Calculated properties

Na2Y2PaS6 [C2/m] was studied in r²SCAN+rVV10, where its electron band mass equals 1.00 m_e.
Mg2Sc3VS8 [R-3m, no. 166] was studied in r2SCAN, where its electron band mass equals 2.10 m_e.
ordered GeI0.5Br1.5 [C2/m, no. 12] was studied in r²SCAN+rVV10, where its electron band mass equals 0.44 m_e.
C10H6Cl4O2P2 [P21, no. 4] was studied in r²SCAN+rVV10, where its electron band mass equals 9.60 m_e.